DFT results

| Compound | Space group | System | Theory | Theoretical smallest direct gap [eV] |
|---|---|---|---|---|
| PbMg2S3 | P3m1 | - | MS0 | 1.915 |
| zinc metagermanate | No. 155 | in the unit cell of NiGeO3 | DFT-HSE06 | 4.100 |
| Cs3LuF6 | Fm-3m | - | WC | 5.070 |
| Mg2La3YO8 | No. 38 | - | DD-RSH-CAM | 5.171 |